Computed values

At the r2SCAN level, ThPt3 (Pm-3m) shows a cell volume per atom of 18.8 Å³ per atom.
At the PBEsol level, Ti2Mn3Si (P6_3/mmc) shows a density ρ of 6.46 g/cm^3, an E_hull (compound itself excluded from the hull) of -8 meV/atom and a DOS(EF) of 0.96 per eV per atom.
At the r2SCAN level, LiTcO3 (R3c) shows a t_max (frontier d bands) of 0.399 eV, an energy spread of the frontier d-orbital levels of 0.23 eV, a W (frontier d-orbital bandwidth) of 3.11 eV and a number of dimensions spanned by the strong hopping paths of 3.
At the the RPA on formation and cohesion (on r2SCAN's orbitals) level, alarsite (AlAsO4) shows a RPA cohesive energy of 4.93 eV per atom.
According to HSE06, chalcopyrite-type CuPN2 has a theoretical Eg (direct) of 3.66 eV.
According to r2SCAN+U+rVV10, CoSnF4 (P-1) has a maximum local moment m_max of 2.62 Bohr magnetons, a spontaneous magnetization of 0.00 T and an energy advantage of parallel spin alignment over the best alternative arrangement of -5.4 meV per magnetic atom.
According to r2SCAN+rVV10, BaIn2Ge2As2 (P-3m1) has a density ρ of 5.67 g/cm^3, an E_hull (compound itself excluded from the hull) of 41 meV/atom, an energy of cohesion of 3.64 eV per atom and a DOS(EF) of 0.01 per eV per atom.
According to r2SCAN, Sr3Lu2O6 (C2/m) has a formation energy of -3.25 eV per atom.
At the r2SCAN level, ZnTa2O5 (I4_1/amd) shows a formation energy of -2.37 eV per atom.
According to r2SCAN, Ag2InGe (Cmcm) (without spin polarization) has a density ρ of 8.27 g/cm^3, an energy of cohesion of 3.01 eV per atom and a DOS(EF) of 0.229 per eV per atom.
At the r2SCAN+rVV10 level, Zr2SiSe6 (P21/m) shows a formation energy of -1.13 eV per atom.
At the r2SCAN level, Li2YMn2Zr2N6H (Cm) shows a magnetization M of 0.00 μB per atom.